stumpflite (PtSb) by r2SCAN+rVV10 → total magnetic moment per atom 0.00 Bohr magnetons per atom
Sr2Pt4In3 [Cmce, no. 64] by PBEsol → total magnetic moment per atom 0.00 Bohr magnetons per atom
Sr2Zn3As2O2 [I4/mmm, no. 139] by HSE06 → total magnetic moment per atom 0.00 Bohr magnetons per atom
Tm3S2 [R-3m, no. 166] by r2SCAN (remark: 4f moments left out) → total magnetic moment per atom 0.16 Bohr magnetons per atom
Cd4BeSe5 [I-4] by r2SCAN → total magnetic moment per atom 0.00 Bohr magnetons per atom
Tl2CdGeTe4 [I-42m] by HSE06 → total magnetic moment per atom 0.00 Bohr magnetons per atom
ErBiO3 [Ibca, no. 73] by r2SCAN (remark: 4f moments left out) → total magnetic moment per atom 0.00 Bohr magnetons per atom
InGaAl2O6 [Cm] by r2SCAN+rVV10 → total magnetic moment per atom 0.00 Bohr magnetons per atom
HgPdP2O7 [C2/c, no. 15] by r2SCAN → total magnetic moment per atom 0.00 Bohr magnetons per atom
LiAl5O8 [F-43m, no. 216] by r2SCAN+rVV10 → total magnetic moment per atom 0.00 Bohr magnetons per atom
double perovskite Sr2CaReO6 by r2SCAN (remark: the magnetic order is undecided) → total magnetic moment per atom 0.10 Bohr magnetons per atom
Bi16TaNb15O64 [P1, no. 1] by r2SCAN → total magnetic moment per atom 0.00 Bohr magnetons per atom
Ba6Nb5S17 [P1] by r2SCAN → total magnetic moment per atom 0.00 Bohr magnetons per atom
fcc iridium [Fm-3m, no. 225] by r2SCAN → total magnetic moment per atom 0.00 Bohr magnetons per atom
Be15Ge16SbP32 [P-4, no. 81] by r2SCAN → total magnetic moment per atom 0.00 Bohr magnetons per atom
Ba2AgO3 [Immm, no. 71] by r2SCAN → total magnetic moment per atom 0.00 Bohr magnetons per atom
CaNiGe2 [Cmcm, no. 63] by r2SCAN → total magnetic moment per atom 0.00 Bohr magnetons per atom
LiBiSi2O6 [C2/c, no. 15] by r2SCAN → total magnetic moment per atom 0.00 Bohr magnetons per atom
TiPtSi [Pnma] by r2SCAN → total magnetic moment per atom 0.00 Bohr magnetons per atom
BaSrBiSbO6 [R3, no. 146] by r2SCAN+rVV10 → total magnetic moment per atom 0.00 Bohr magnetons per atom
scheelite-type rubidium pertechnetate [I4_1/a, no. 88] by HSE06 → total magnetic moment per atom 0.00 Bohr magnetons per atom
BaSm2Mo4O16 [C2/c, no. 15] by r2SCAN (remark: 4f moments left out) → total magnetic moment per atom 0.00 Bohr magnetons per atom
La4ON2 [R-3m, no. 166] by r2SCAN+rVV10 (remark: the magnetic order is undecided) → total magnetic moment per atom 0.12 Bohr magnetons per atom
ZrTa2C3 [Immm, no. 71] by r2SCAN → total magnetic moment per atom 0.00 Bohr magnetons per atom
AlTa3N4 [Pm-3m] by r2SCAN → total magnetic moment per atom 0.00 Bohr magnetons per atom
CsCu2Se3 [C2/m] by r2SCAN+rVV10 → total magnetic moment per atom 0.00 Bohr magnetons per atom
KAc5Se8 [I-4, no. 82] by r2SCAN+rVV10 → total magnetic moment per atom 0.00 Bohr magnetons per atom
TiCuAl [Amm2, no. 38] by r2SCAN → total magnetic moment per atom 0.43 Bohr magnetons per atom
Ca16Cr15AsO48 [P-1] by r2SCAN+U (remark: the magnetic order is undecided) → total magnetic moment per atom 0.01 Bohr magnetons per atom
BaPt4As6 [C2/c, no. 15] by r2SCAN → total magnetic moment per atom 0.00 Bohr magnetons per atom
MgCl6 [C2/m] by r2SCAN+rVV10 → total magnetic moment per atom 0.00 Bohr magnetons per atom
NiIrSi [Pnma, no. 62] by r2SCAN (remark: the magnetic order is undecided) → total magnetic moment per atom 0.03 Bohr magnetons per atom